Computed values

- Li₄ZrTiO₆ (C2): DFT-PBEsol calculated density 3.937 g cm⁻³, mean nearest-neighbour distance 2.006 angstrom, a 5.224 angstrom, lattice constant b 8.805 angstrom, c 5.186 angstrom, conventional-cell β 111.6 degrees
- Al₅In₂GaAs₈ (I4̄m2): DFT-PBEsol calculated density 4.465 g cm⁻³, mean nearest-neighbour distance 2.483 angstrom, a 8.168 angstrom, c 11.53 angstrom, mean nearest-neighbour (NN) distance of gallium for a coordination number of 4 2.469 angstrom, mean nearest-neighbour (NN) distance of aluminum for a coordination number of 4 2.467 angstrom
- CsRbAg₄I₆ (Amm2): DFT-PBEsol calculated density 5.157 g cm⁻³, mean nearest-neighbour distance 2.971 angstrom, a 5.799 angstrom, lattice constant b 11.20 angstrom, c 14.00 angstrom, mean nearest-neighbour (NN) distance of cesium for a coordination number of 8 3.902 angstrom
- cesium strontium bromide (Cm): DFT-PBEsol calculated density 3.685 g cm⁻³, mean nearest-neighbour distance 3.122 angstrom, a 8.371 angstrom, lattice constant b 8.350 angstrom, c 5.934 angstrom, conventional-cell β 90.62 degrees
- HfTi₂Ta₃N₆ (Pmm2): DFT-PBE calculated density 11.78 g cm⁻³, mean nearest-neighbour distance 2.174 angstrom, a 3.103 angstrom, lattice constant b 4.378 angstrom, c 9.351 angstrom, mean nearest-neighbour (NN) distance of tantalum for a coordination number of 6 2.206 angstrom
- Sr₂ZrTiO₆ (Fm3̄m): DFT-PBEsol calculated density 5.275 g cm⁻³, mean nearest-neighbour distance 2.137 angstrom, a 8.024 angstrom, mean nearest-neighbour (NN) distance of titanium for a coordination number of 6 1.947 angstrom, mean nearest-neighbour (NN) distance of zirconium for a coordination number of 6 2.065 angstrom
- Ti₄C₂TeSe₃ (Amm2): rev-vdW-DF2 calculated density 4.739 g cm⁻³, mean nearest-neighbour distance 2.314 angstrom, a 5.817 angstrom, lattice constant b 5.813 angstrom, c 12.02 angstrom, mean nearest-neighbour (NN) distance of tellurium for a coordination number of 4 2.881 angstrom
- YScNb2O8 (P2): DFT-r2SCAN calculated density 5.151 g cm⁻³, mean nearest-neighbour distance 1.953 angstrom, a 4.999 angstrom, lattice constant b 5.597 angstrom, c 5.168 angstrom, conventional-cell β 93.62 degrees
- In4GaAlP6 (Cm): DFT-PBE calculated density 4.199 g cm⁻³, mean nearest-neighbour distance 2.489 angstrom, a 17.93 angstrom, lattice constant b 4.100 angstrom, c 8.199 angstrom, conventional-cell β 103.2 degrees
- NaLiNb₂O₆ (R3): DFT-PBEsol calculated density 4.352 g cm⁻³, mean nearest-neighbour distance 1.962 angstrom, a 5.273 angstrom, c 14.82 angstrom, mean nearest-neighbour (NN) distance of lithium for a coordination number of 6 2.239 angstrom, mean nearest-neighbour (NN) distance of sodium for a coordination number of 6 2.358 angstrom
- Sc₃AlO₆ (R3): DFT-PBEsol calculated density 3.987 g cm⁻³, mean nearest-neighbour distance 1.972 angstrom, a 5.193 angstrom, c 13.79 angstrom, mean nearest-neighbour (NN) distance of scandium for a coordination number of 6 2.120 angstrom
- Mg₃CdZn₂O₆ (Cm): DFT-PBEsol calculated density 5.590 g cm⁻³, mean nearest-neighbour distance 2.098 angstrom, a 9.655 angstrom, lattice constant b 4.360 angstrom, c 6.113 angstrom, conventional-cell β 107.9 degrees
- InAlN2 (Pmc21): DFT (LDA) calculated density 5.648 g cm⁻³, mean nearest-neighbour distance 1.945 angstrom, a 3.271 angstrom, lattice constant b 5.716 angstrom, c 5.339 angstrom, mean nearest-neighbour (NN) distance of aluminum for a coordination number of 4 1.897 angstrom
- Ge₇Sn₂Si (Imm2): DFT-PBEsol calculated density 5.189 g cm⁻³, mean nearest-neighbour distance 2.487 angstrom, a 4.116 angstrom, lattice constant b 20.60 angstrom, c 5.842 angstrom, mean nearest-neighbour (NN) distance of silicon for a coordination number of 4 2.517 angstrom
- K2BiSbF12 (Cmmm): DFT-PBEsol calculated density 3.812 g cm⁻³, mean nearest-neighbour distance 2.035 angstrom, a 7.441 angstrom, lattice constant b 7.577 angstrom, mean nearest-neighbour (NN) distance of bismuth for a coordination number of 6 2.012 angstrom, mean nearest-neighbour (NN) distance of antimony for a coordination number of 6 1.899 angstrom
- Zn₄HfSnO₈ (F4̄3m): DFT-PBEsol calculated density 7.050 g cm⁻³, mean nearest-neighbour distance 2.010 angstrom, a 8.649 angstrom, mean nearest-neighbour (NN) distance of tin for a coordination number of 4 1.985 angstrom, mean nearest-neighbour (NN) distance of hafnium for a coordination number of 4 1.958 angstrom